| compound | symmetry | case | functional | remark | result |
|---|---|---|---|---|---|
| Hf₃CN₂ | Immm | - | MACE-MPA-0 (machine-learned potential) | - | volume 11.9 Å³ per atom |
| NaInPbO₄ | I4̄ | - | GGA-PBEsol | - | volume 18.9 Å³ per atom |
| MgCu2GeSe3Te | Cm | - | r²SCAN | - | density 5.094 g/cm³; mean distance to the nearest neighbour 2.453 Å; lattice constant a 8.263 Å; lattice constant b 8.238 Å; lattice constant c 6.949 Å; β of the conventional cell 125.8 ° |
| Cs₂KRbAu₄Se₄ | Imm2 | - | r²SCAN+D3(BJ) | doubtful: it includes the strain energy of another functional's geometry | energy of formation -0.83 eV per atom |
| RbCdBiI₆ | P312 | at 6 gigapascals | GGA-PBEsol | without LO-TO splitting | top optical phonon 159 cm⁻¹ |
| TiNiCuAl | F4̄3m | ε_biax = +1% in the (001) plane, all other strains zero | HSE12s | - | lowest optical phonon at the zone centre (negative if imaginary) 125.5 cm⁻¹ |
| Ba₂ZnAl | P4/mmm | - | HSE06 | - | energy of formation -0.10 eV per atom |
| Hg₃ZnTe₄ | Amm2 | at 1 gigapascals | MACE-MPA-0+D3(BJ) (machine-learned potential) | without LO-TO splitting | top optical phonon 167 cm⁻¹ |